Calculated properties

crystal & symmetry & theory & volume [Å³ per atom] \\
\hline
Lu6TeO12 & #148 & SevenNet-l3i5 (machine-learned potential) & 12.9 \\